Calculated properties

crystal & symmetry & case & measured & functional & remark & ionization energy [eV] \\
\hline
clinopyroxene MgGeO3 & C2/c & (001) surface, 5.1 Å film & - & DFT (PBEsol) & - & 6.70 \\
Sb$_2$S$_3$ & No. 166 & two-dimensional (2D) nanosheet, 1-layer & - & DFT (LDA) & - & 5.79 \\
YScIn$_2$N$_4$ (0 1 0) & No. 8 & 8.3 Å thick & - & DFT (PBEsol) & - & 3.93 \\
MgCd$_2$S$_3$ (1 0 0) & No. 31 & 4.1 Å thick & - & WC & - & 6.30 \\
HfZrSnS$_6$ & - & two-dimensional (2D) nanosheet & - & DFT (PBEsol) & - & 6.55 \\
Be$_2$CdZnTe$_3$Se (0 1 0) & No. 8 & 8.2 Å thick & - & DFT (LDA) & - & 5.73 \\
WSSe & - & two-dimensional (2D) nanosheet & - & DFT (PBE) & doubtful & 5.06 \\
PbZnS$_2$ (11$\bar{2}$0) & No. 160 & 7.8 Å thick & - & WC & - & 5.16 \\
ordered Si$_{0.5}$Ge$_{0.5}$ (1 0 0) & No. 53 & H-terminated 6.0 Å slab & - & HSE06@PBE & - & 5.11 \\
wurtzite GaP (10$\bar{1}$0) & No. 186 & 10.0 Å thick & GaP (F-43m): ionisation energy = 6 eV (approximate) & DFT (PBE) & - & 5.25 \\
In2NP & Pmc21 & (110) surface, 10.0 Å film & - & DFT (PBEsol) & - & 5.26 \\
Bi$_2$O$_2$S (1 0 1) & No. 139 & 10.9 Å thick & - & HSE06+D3(BJ) & - & 5.24 \\
ordered Ga$_{0.8}$Al$_{0.2}$Sb (11$\bar{2}$0) & No. 160 & 4.3 Å thick & - & PBE0 & - & 5.56 \\
ordered Cd$_{0.5}$Hg$_{0.5}$Te (11$\bar{2}$0) & No. 160 & 4.6 Å thick & - & hybrid DFT (HSE06) & - & 5.61 \\
ordered HfS$_{0.5}$Se$_{1.5}$ & No. 12 & two-dimensional (2D) nanosheet, 3-layer slab & - & DFT (r2SCAN) & - & 5.89 \\
AlGa$_5$Se$_5$S & - & two-dimensional (2D) nanosheet & - & PBE0@PBE & doubtful & 6.74 \\